BrF3 adsorbate on a hydroxylated α-Al2O3(0001) surface with a bridging OH coverage of 15.3 per nm², coverage 0.73 per nm², intact | RPBE-D3//r2SCAN+rVV10 (remark: not checked against measurements) | adsorption energy (negative if bound) -1.44 eV